At the RPBE level, the Zr2SbAs(01-15) surface (No. 160) shows a DFT-RPBE adsorption energy E_ads of N of -0.72 eV.